(0001) surface of β-Si3N4 bearing 6.0 NH2 and 6.0 NH per square nanometer, band of the antisymmetric N-H stretch of weakly hydrogen-bonded NH2 bonded to Si (one mode per cell) at the reacting site after the step N-MoCl4* + NH3 → N-MoCl3(NH2)* + HCl (earlier: MoCl5 binds at N-H and loses Cl as HCl; one surface proton had also moved), 1.5 nm² cell
functional: r²SCAN+rVV10
remark: such values missed their lab check in r2SCAN+rVV10; the product may have lower forms; rough for a hydrogen-bonded group
ν_anh (Morse estimate): 3409 cm-1